When the surface reaction CH₂OH_ads → CHOH_ads + H_ads on single-crystal Mo(110) is calculated with harmonic transition-state theory on RPBE//rev-vdW-DF2, the log10(kf/s⁻¹) at 200 °C is 7.0, the log10(kf/s⁻¹) at 300 °C is 8.1, the log10(kf/s⁻¹) at 400 °C is 8.8 and the log10 of the reverse reaction rate per site in s⁻¹ at unit coverages and 300 °C is 5.8.

We ran harmonic transition-state theory on optB88-vdW//rev-vdW-DF2 on the fragmentation (CH₃)₂NNH₂(a) → N(CH₃)₂(a) + NH₂(a) on (101̄1)-oriented ε-TaN with nitrogen termination (remark: the same calculation in rev-vdW-DF2 missed its lab check on barriers) and found that its log10(kf/s⁻¹) at 200 °C is 11.1, its log10(kf/s⁻¹) at 300 °C is 11.5, its log10(kf/s⁻¹) at 400 °C is 11.8, its log10 of the reverse reaction rate per site in s⁻¹ at unit coverages and 300 °C is -19.2 and its log10 of the reactive sticking coefficient at 300 °C is 0.0.

We ran harmonic transition-state theory on optB88-vdW//rev-vdW-DF2 on the reaction Rh(CH3CH(CH2)CH3)Cl2* → Rh(CH3C(CH2)CH3)Cl2* + H* on Al/Rh-terminated RhAl(110) (remark: the same calculation in rev-vdW-DF2 missed its lab check on barriers; the saddle is mainly another motion than the bond's breaking; further bonds break past the saddle) and found that its log10(kf/s⁻¹) at 200 °C is 10.4, its log10(kf/s⁻¹) at 300 °C is 10.8, its log10(kf/s⁻¹) at 400 °C is 11.1 and its log10 of the reverse reaction rate per site in s⁻¹ at unit coverages and 300 °C is 6.4.

We ran harmonic transition-state theory on r2SCAN+rVV10//rev-vdW-DF2 on the surface reaction P2_ads → 2 P_ads at the Al/Ir-terminated (110) surface of IrAl (remark: the same calculation in rev-vdW-DF2 missed its lab check on barriers; an adsorbate's atoms are at most weakly bonded to each other; no saddle, and the path may rise further) and found that its log10(kf/s⁻¹) at 200 °C is 12.3, its log10(kf/s⁻¹) at 300 °C is 12.4 and its log10(kf/s⁻¹) at 400 °C is 12.4.

When the reaction Ru(CH2CHCH2)2(cod)* + O* → Ru(CH2CHCH2)2* + cyclo[CH(O)CH2CH2CHCHCH2CH2CH]* on Ru(0001) (cod: 1,5-cyclooctadiene) is calculated with harmonic transition-state theory on r2SCAN+rVV10//rev-vdW-DF2 (remark: the same calculation in rev-vdW-DF2 missed its lab check on barriers; only an estimate, as no saddle converged), the log10 of the forward rate constant in s⁻¹ at 200 °C, per site at unit coverages is -6.3, the log10 of the forward rate constant in s⁻¹ at 300 °C, per site at unit coverages is -2.5, the log10 of the forward rate constant in s⁻¹ at 400 °C, per site at unit coverages is 0.2 and the log10 of the reverse reaction rate per site in s⁻¹ at unit coverages and 300 °C is -20.8.

We ran harmonic transition-state theory on RPBE//rev-vdW-DF2 on the reaction CH3CH2CH2CH2* → CH3CH2CH2CH* + H* on Al-terminated γ-TiAl(110) and found that its log10(kf/s⁻¹) at 200 °C is 1.0, its log10(kf/s⁻¹) at 300 °C is 3.0, its log10(kf/s⁻¹) at 400 °C is 4.4 and its log10 of the reverse reaction rate per site in s⁻¹ at unit coverages and 300 °C is 1.8.

When the reaction Al(N(CH3)3)* → Al* + N(CH3)3* on Rh(111) precovered with 11.9 AlF per nm² (slab cell with a surface area of 1.01 nm²) is calculated with harmonic transition-state theory on RPBE//rev-vdW-DF2 (remark: the layer rearranges into a higher form than its reference, and a lower one may exist; the search may have missed a lower arrangement of the layer; only an estimate, as no saddle converged), the log10(kf/s⁻¹) at 200 °C is 13.0, the log10(kf/s⁻¹) at 300 °C is 13.1, the log10(kf/s⁻¹) at 400 °C is 13.1 and the log10 of the reverse reaction rate per site in s⁻¹ at unit coverages and 300 °C is 8.9.

We ran harmonic transition-state theory on optB88-vdW//rev-vdW-DF2 on the reaction AlCpI* → AlI* + (Cp)* on Al-terminated Al3Ti(110) (remark: the same calculation in rev-vdW-DF2 missed its lab check on barriers) and found that its log10(kf/s⁻¹) at 200 °C is 7.2, its log10(kf/s⁻¹) at 300 °C is 8.1, its log10(kf/s⁻¹) at 400 °C is 8.8 and its log10 of the reverse reaction rate per site in s⁻¹ at unit coverages and 300 °C is 10.7.